Simulation summary

[r2SCAN] amorphous InGaZnO_x (In/Ga/Zn molar ratio 4/2/3), Zn atom (bonded to 4 O; 2.33 Å from the defect) at an O vacancy with one H 3.4 Å away (charge -1; as H on metal; the missing O was bonded to 1 In, 1 Ga and 2 Zn; the metals nearest to the vacant site are In at 1.4 Å, In at 2.1 Å, In at 2.1 Å, Zn at 3.0 Å and Ga at 3.4 Å) (remark: not checked against measurements; a learned potential made the glass; metals trap two of the electrons, and in HSE06 such forms are almost never as stable as charge +1; without the cell's charged background, about 0.2 eV higher per unit of positive charge; with the core hole its sign may differ): Zn 1s BE shift (initial state only) vs. mean Zn BE of the defect-free film = 0.03 eV, defect-induced initial-state shift in the Zn 1s binding energy of the same atom = 0.13 eV
[r2SCAN] amorphous In-Ga-Zn oxide (In:Ga:Zn = 2:1:3), Zn atom (bonded to 4 O; 3.13 Å from the defect) at an O vacancy (charge +2; the missing O was bonded to 2 In and 1 Zn; nearest metals Zn at 2.1 Å, In at 2.4 Å, In at 2.8 Å, Zn at 3.1 Å and Zn at 3.1 Å) (remark: such values missed their lab check; a learned potential made the glass; includes a lasting rearrangement of the glass): ⁶⁷Zn NQCC (C_Q) = 18.3 MHz, asymmetry parameter of the nuclear quadrupole interaction = 0.19
[a mean-field microkinetic model on optB88-vdW//rev-vdW-DF2 (worse than guessing on published processes)] cobalt thermal ALD on the Co(0001) surface by alternating CoCl2 and Si2H6 pulses, doses: 10 Pa for 2 s then 100 Pa for 10 s, with 5 s purges (remark: this model missed its lab check; growth may be false or begin too cold, as the functionals may put it too far downhill; some by-products' volatility is assumed): minimum ALD-window substrate temperature (50–400 °C scanned) = 75 °C, upper temperature limit of the ALD window (scanned from 50 to 400 °C) = 400 °C
[r2SCAN molecular dynamics] HF-dosed clean amorphous InGaZnO4, 7.7 HF/nm², recoil ejection of InF from the surface, 8.361 eV recoil of InF as a whole along the outward surface normal, 3 In-O and 2 In-F bonds to the surface, In 1.80 Å below the highest atom, 1.16 nm² cell, 0 K, single trajectory, departing fragment = kicked atoms plus any ligands still attached, minus any atoms that broke away (remark: may be off, as the trajectory didn't conserve energy well; a learned potential made the glass): KE_⊥ of the departing fragment at 14.8 fs = 7.32 eV, KE_⊥ of the departing fragment at 32.8 fs = 5.01 eV, KE_⊥ of the departing fragment at 53.8 fs = 2.62 eV, KE_⊥ of the departing fragment at 83.8 fs = 1.65 eV, KE_⊥ of the departing fragment at 122.8 fs = 0.58 eV, KE_⊥ of the departing fragment at 181.3 fs = 0.54 eV
[RPBE on r2SCAN geometries] RuTi (No. 221), vacancy-mediated Ag diffusion, substitutional on the Ru site, paired with a Ru vacancy, chemical potentials limited by the elemental phases or spontaneous vacancy formation, competing compounds neglected (remark: the same calculation in r2SCAN missed its lab check; an upper bound; diffusion in real samples may be far faster): activation energy of diffusion with equilibrium vacancies, Ru-rich = 6.09 eV, activation energy of diffusion with equilibrium vacancies, Ti-rich = 4.61 eV
[r2SCAN+rVV10] t-HfO2 (110) slab in vacuum (P42/nmc, 8 cation layers), indexing cell 3.6 Å × 3.6 Å × 5.2 Å, H2O uptake of 2 per 26 Å² per side (remark: this method missed its lab check; the bare film is only metastable; it may have no barrier to the lower form; only metastable): adsorption energy per H2O relative to the bare film (negative if favorable) = -1.947 eV
[rev-vdW-DF2] Zr(cyclo[CCHCHCHCH])CpCl2 adsorbed on Al-terminated D023-ZrAl3(110) (remark: this method missed its lab check): formation energy relative to Zr(s), CH4(g), HCl(g) and H2(g) = 5.54 eV
[r2SCAN] a-InZnO (In:Zn = 1:3), Zn atom (bonded to 4 O; to 5 O without the defect; 3.76 Å from the defect) at interstitial H (charge -1; as H on metal; nearest metals Zn at 1.6 Å, Zn at 1.7 Å, Zn at 2.0 Å, Zn at 2.6 Å and Zn at 3.4 Å) (remark: such values missed their lab check; a learned potential made the glass; usually not the lowest form at this charge): ⁶⁷Zn NQCC (C_Q) = -18.9 MHz, asymmetry parameter of the nuclear quadrupole interaction = 0.26
[B3LYP-D4/C-PCM] Ta–O bond scission in TaO(OH)2-OTaO(OH)2, a molecular model of Ta2O5, via acidic hydrolysis with H3O⁺ in water, with 6 extra water molecules treated explicitly, 1 mol L⁻¹ etchant, via hydrolysis (remark: this method missed its lab check; the metal has fewer neighbors than in many solids, so may react far more easily than its film; the metal may hold too few waters; ωB97M-V's barriers on metals are below measured ones; forms with a further bridge, which can be much lower, were left out): Gibbs free energy rise ΔG (25 °C, between the two barrier-defining points of ωB97M-V) = 60.3 kJ mol⁻¹
[r2SCAN+rVV10] a single C adatom on Nb(100) (remark: not checked against measurements): energy change on adsorbing an isolated atom on the surface (negative if bound) = -9.526 eV
[harmonic transition-state theory on RPBE//rev-vdW-DF2] the reaction IrCl(CO)3* → IrCl(CO)2* + CO* on Ir(111) precovered with 5.8 NH per nm², 1.03 nm² cell (remark: a bond is so stretched that an adsorbate may be little more than its pieces; the layer rearranges into a higher form than its reference, and a lower one may exist; may be too fast, as any rise to the separated fragments isn't counted): lg(k_fwd/s⁻¹) at 200 °C = 6.3, lg(k_fwd/s⁻¹) at 300 °C = 7.3, lg(k_fwd/s⁻¹) at 400 °C = 8.0
[ωB97X-D3(BJ)] transition state of the gas-phase ligand exchange Mo(CH2CHCH2)Cp(CO)2 + Al(CH3)2Cl → MoCpCl(CO)2 + Al(CH2CHCH2)(CH3)2, singlet pathway, elementary step 1 of 2: r(Al–C) for the bond made in the reaction = 2.46 Å, Mayer bond order for the aluminum–carbon bond established in the course of the reaction = 0.42
[PBEsol on HSE06 geometries] MgO (Fm-3m), F on O's site next to a vacancy of Mg, charge +2, spin 3/2, about C2v symmetry, nucleus: O with 5 Mg at 2.14 to 2.25 Å, with the most spin, mean of 2 alike (remark: HSE06, which gave the structure, may spread the hole too far): isotropic hyperfine parameter a for ¹⁷O = -7.49 MHz, electron–nuclear dipolar coupling constant T for ¹⁷O (A∥ = A_iso + 2T) = -21.5 MHz, quadrupolar coupling constant χ of oxygen-17 = -7.45 MHz, local spin population from Voronoi analysis = 0.482 electrons
[binary-encounter-Bethe (BEB) theory on Hartree-Fock orbitals with an ωB97M-V threshold] gaseous InHI, name: hydridoiodoindium (remark: this method missed its lab check): total electron ionization (EI) cross-section maximum = 10.1 Å²
[PBEsol] cubic diamond (carbon), point defect Li_i, zero net charge, N↑ − N↓ = 1 (remark: from a small supercell, whose images affect the defect strongly): interatomic distance r between Li and its 6th–7th closest C atoms = 1.83 Å, bond-stretching force constant k between Li and its 6th through 7th closest C atoms = 6.8 eV/Å², interatomic distance r between Li and its 8th–9th closest C atoms = 1.85 Å, bond-stretching force constant k between Li and its 8th through 9th closest C atoms = 5.9 eV/Å², distance between Li and its 10th closest C neighbour = 1.94 Å, Li–C stretching force constant for the 10th nearest C atom = 3.5 eV/Å²
[HSE06 on r2SCAN geometries] amorphous InGaZnO_x (In/Ga/Zn molar ratio 2/3/1), O atom (bonded to 1 In and 2 Zn; 3.05 Å from the defect) at an O vacancy holding one H (charge +1; as H on metal; the missing O was bonded to 1 In, 1 Ga and 2 Zn; nearest metals Zn at 1.9 Å, Zn at 2.0 Å, Ga at 2.1 Å, In at 2.4 Å and In at 3.3 Å) (remark: such values missed their lab check; a learned potential made the glass): C_Q (e²qQ/h) of ¹⁷O = 4.94 MHz